indium sesquioxide (space group P63/mmc) was studied in DFT-r2SCAN, where its electron DOS mass mde equals 0.18 m_0, its CB effective density of states at 300 K equals 2e+18 per cm³, its energy distance from the lowest conduction band to the next equals 1.92 eV, its valence-band hole effective mass equals 3.9 m_0, its hole DOS effective mass equals 9.0 m_0 and its hole effective density of states (Nv) at 300 K equals 6.8e+20 per cm³. KInP2S7 (space group C2) was studied in r2SCAN+rVV10, where its electron DOS mass mde equals 3.2 m_0, its CB effective density of states at 300 K equals 1.4e+20 per cm³, its energy distance from the lowest conduction band to the next equals 0.42 eV, its valence-band hole effective mass equals 1.7 m_0, its hole DOS effective mass equals 3.4 m_0 and its hole effective density of states (Nv) at 300 K equals 1.5e+20 per cm³. Within DFT-r2SCAN, NaBi3O2(AsO4)2 (space group P1) is found to have an electron DOS mass mde of 0.70 m_0, a CB effective density of states at 300 K of 1.5e+19 per cm³, an energy distance from the lowest conduction band to the next of 0.59 eV, a valence-band hole effective mass of 1.9 m_0, a hole DOS effective mass of 2.9 m_0 and a hole effective density of states (Nv) at 300 K of 1.2e+20 per cm³. Within r2SCAN+rVV10, CsNaPtAs2 (space group Cmcm) is found to have an electron DOS mass mde of 2.4 m_0, a CB effective density of states at 300 K of 9.2e+19 per cm³, an energy distance from the lowest conduction band to the next of 0.10 eV, a valence-band hole effective mass of 0.40 m_0, a hole DOS effective mass of 1.3 m_0 and a hole effective density of states (Nv) at 300 K of 3.6e+19 per cm³. K3Cu3As2 (space group R-3m) was studied in DFT-r2SCAN, where its electron DOS mass mde equals 1.3 m_0, its CB effective density of states at 300 K equals 3.8e+19 per cm³, its energy distance from the lowest conduction band to the next equals 0.62 eV, its valence-band hole effective mass equals 1.3 m_0, its hole DOS effective mass equals 2.4 m_0 and its hole effective density of states (Nv) at 300 K equals 9.3e+19 per cm³. Li3LuBr6 (space group C2/c) was studied in r2SCAN+rVV10, where its electron DOS mass mde equals 2.4 m_0, its CB effective density of states at 300 K equals 9.3e+19 per cm³, its energy distance from the lowest conduction band to the next equals 0.09 eV, its valence-band hole effective mass equals 1.9 m_0, its hole DOS effective mass equals 3.0 m_0 and its hole effective density of states (Nv) at 300 K equals 1.3e+20 per cm³. Within r2SCAN+rVV10, C7H14ClNO2 (space group P21/m) is found to have an electron DOS mass mde of 14 m_0, a CB effective density of states at 300 K of 1.4e+21 per cm³, an energy distance from the lowest conduction band to the next of 0.22 eV, a valence-band hole effective mass of 8.7 m_0, a hole DOS effective mass of 13 m_0 and a hole effective density of states (Nv) at 300 K of 1.2e+21 per cm³. Na2PdCl6 (space group R-3) was studied in r2SCAN+rVV10, where its electron DOS mass mde equals 4.2 m_0, its CB effective density of states at 300 K equals 2.2e+20 per cm³, its energy distance from the lowest conduction band to the next equals 0.26 eV, its valence-band hole effective mass equals 6.2 m_0, its hole DOS effective mass equals 7.1 m_0 and its hole effective density of states (Nv) at 300 K equals 4.7e+20 per cm³. Within DFT-r2SCAN, silver selenate (space group Fddd) is found to have an electron DOS mass mde of 0.36 m_0, a CB effective density of states at 300 K of 5.5e+18 per cm³, an energy distance from the lowest conduction band to the next of 3.64 eV, a valence-band hole effective mass of 4.0 m_0, a hole DOS effective mass of 8.4 m_0 and a hole effective density of states (Nv) at 300 K of 6.2e+20 per cm³. Within DFT-r2SCAN, Cs2NaIF6 (space group P-1) is found to have an electron DOS mass mde of 5.1 m_0, a CB effective density of states at 300 K of 2.9e+20 per cm³, an energy distance from the lowest conduction band to the next of 0.14 eV, a valence-band hole effective mass of 6.9 m_0, a hole DOS effective mass of 13 m_0 and a hole effective density of states (Nv) at 300 K of 1.2e+21 per cm³. Within DFT-r2SCAN, K2P2O5F2 (space group C2/c) is found to have an electron DOS mass mde of 0.56 m_0, a CB effective density of states at 300 K of 1.1e+19 per cm³, an energy distance from the lowest conduction band to the next of 2.04 eV, a valence-band hole effective mass of 19 m_0, a hole DOS effective mass of 15 m_0 and a hole effective density of states (Nv) at 300 K of 1.5e+21 per cm³. Within DFT-r2SCAN, RaPm2PdO5 (space group P4/mbm) is found to have an electron DOS mass mde of 9.0 m_0, a CB effective density of states at 300 K of 6.8e+20 per cm³, an energy distance from the lowest conduction band to the next of 0.00 eV, a valence-band hole effective mass of 4.1 m_0, a hole DOS effective mass of 7.5 m_0 and a hole effective density of states (Nv) at 300 K of 5.2e+20 per cm³. Na2Sr3Br8 (space group C2/m) was studied in r2SCAN+rVV10, where its electron DOS mass mde equals 0.36 m_0, its CB effective density of states at 300 K equals 5.5e+18 per cm³, its energy distance from the lowest conduction band to the next equals 0.51 eV, its valence-band hole effective mass equals 2.9 m_0, its hole DOS effective mass equals 3.8 m_0 and its hole effective density of states (Nv) at 300 K equals 1.8e+20 per cm³. Within DFT-r2SCAN, Rb2SbO(OH)5 (space group P-1) is found to have an electron DOS mass mde of 0.48 m_0, a CB effective density of states at 300 K of 8.3e+18 per cm³, an energy distance from the lowest conduction band to the next of 1.55 eV, a valence-band hole effective mass of 16 m_0, a hole DOS effective mass of 14 m_0 and a hole effective density of states (Nv) at 300 K of 1.4e+21 per cm³. Within r2SCAN+rVV10, Cs2MnP2Se6 (space group P21/c) is found to have an electron DOS mass mde of 3.5 m_0, a CB effective density of states at 300 K of 1.6e+20 per cm³, an energy difference from the first conduction band to the next with the same spin of 0.00 eV, a valence-band hole effective mass of 6.6 m_0, a hole DOS effective mass of 7.6 m_0 and a hole effective density of states (Nv) at 300 K of 5.3e+20 per cm³. Within DFT-r2SCAN, Ga7AlAs8 (space group F-43m) is found to have an electron DOS mass mde of 0.065 m_0, a CB effective density of states at 300 K of 4.1e+17 per cm³, an energy distance from the lowest conduction band to the next of 0.23 eV, a valence-band hole effective mass of 0.38 m_0, a hole DOS effective mass of 1.3 m_0 and a hole effective density of states (Nv) at 300 K of 3.9e+19 per cm³. Li5Mn5O12 (space group C2/m) was studied in r2SCAN+U, where its electron DOS mass mde equals 6.1 m_0, its CB effective density of states at 300 K equals 3.8e+20 per cm³, its energy difference from the first conduction band to the next with the same spin equals 0.13 eV, its valence-band hole effective mass equals 9.4 m_0, its hole DOS effective mass equals 8.9 m_0 and its hole effective density of states (Nv) at 300 K equals 6.7e+20 per cm³. Within r2SCAN+rVV10, CsAuS (space group Cmcm) is found to have an electron DOS mass mde of 0.87 m_0, a CB effective density of states at 300 K of 2e+19 per cm³, an energy distance from the lowest conduction band to the next of 0.20 eV, a valence-band hole effective mass of 1.1 m_0, a hole DOS effective mass of 1.3 m_0 and a hole effective density of states (Nv) at 300 K of 3.8e+19 per cm³. Cr2PaSbO8 (space group I-4m2) was studied in r2SCAN+U, where its electron DOS mass mde equals 0.83 m_0, its CB effective density of states at 300 K equals 1.9e+19 per cm³, its energy difference from the first conduction band to the next with the same spin equals 0.52 eV, its spin splitting between the conduction band edges equals 0.87 eV, its valence-band hole effective mass equals 1.4 m_0 and its hole DOS effective mass equals 1.4 m_0. Within DFT-r2SCAN, CsTl(SO4)2 (space group R-3) is found to have an electron DOS mass mde of 1.7 m_0, a CB effective density of states at 300 K of 5.4e+19 per cm³, an energy distance from the lowest conduction band to the next of 3.90 eV, a valence-band hole effective mass of 5.9 m_0, a hole DOS effective mass of 10 m_0 and a hole effective density of states (Nv) at 300 K of 8.4e+20 per cm³. Y12Si5S28 (space group P1) was studied in DFT-r2SCAN, where its electron DOS mass mde equals 1.9 m_0, its CB effective density of states at 300 K equals 6.8e+19 per cm³, its energy distance from the lowest conduction band to the next equals 0.32 eV, its valence-band hole effective mass equals 4.4 m_0, its hole DOS effective mass equals 6.5 m_0 and its hole effective density of states (Nv) at 300 K equals 4.1e+20 per cm³. AgGaSnTe4 (space group I-4) was studied in r2SCAN+rVV10, where its electron DOS mass mde equals 0.40 m_0, its CB effective density of states at 300 K equals 6.4e+18 per cm³, its energy distance from the lowest conduction band to the next equals 0.65 eV, its valence-band hole effective mass equals 0.45 m_0, its hole DOS effective mass equals 0.99 m_0 and its hole effective density of states (Nv) at 300 K equals 2.5e+19 per cm³. Within r2SCAN+U, FeSn(PO4)2 (space group P21/m) is found to have an electron DOS mass mde of 0.62 m_0, a CB effective density of states at 300 K of 1.2e+19 per cm³, an energy difference from the first conduction band to the next with the same spin of 0.95 eV, a hole DOS effective mass of 31 m_0, a hole effective density of states (Nv) at 300 K of 4.3e+21 per cm³ and a ΔE to next VB (same spin) of 0.00 eV. Fe11Ti5O24 (space group P1) was studied in r2SCAN+U, where its electron DOS mass mde equals 10 m_0, its CB effective density of states at 300 K equals 8.5e+20 per cm³, its energy difference from the first conduction band to the next with the same spin equals 0.01 eV, its spin splitting between the conduction band edges equals 0.35 eV, its hole DOS effective mass equals 17 m_0 and its hole effective density of states (Nv) at 300 K equals 1.8e+21 per cm³.